Computed values

Compound; Symmetry; System; experiment; Method; Remark; Surface energy σ [J/m²]
rock-salt TlBr; Fm-3m; (001) surface, 6.8 Å film; -; SevenNet-l3i5 (machine-learned potential); -; 0.05
rhombohedral TaW3(0001); R-3m, No. 166; 4.6 Å thick film; -; r2SCAN; doubtful: it includes the strain energy of another functional's geometry; 3.65
trigonal Al2AsBi(11-20); P3m1, No. 156; 10.7 Å thick film; -; AM05; doubtful: it includes the strain energy of another functional's geometry; 0.39
orthorhombic Al2Ba3Si2(010); Immm, No. 71; 7.5 Å thick film; -; r2SCAN; doubtful: it includes the strain energy of another functional's geometry; 0.83
cubic CZr(001); -; 14.1 Å thick film; CZr (Fm-3m): mean surface energy = 0.9 J/m²; PBE; -; 1.60
rhombohedral Al3Ni(11-20); R-3m, No. 166; 8.5 Å thick film; -; PBEsol; -; 1.43
hexagonal HfMoN2(11-20); P-6m2, No. 187; 8.8 Å thick film; -; PBEsol; -; 2.39
monoclinic SeTe5Zn6(100); C2, No. 5; 19.1 Å thick film; -; PW91; doubtful: it includes the strain energy of another functional's geometry; 0.29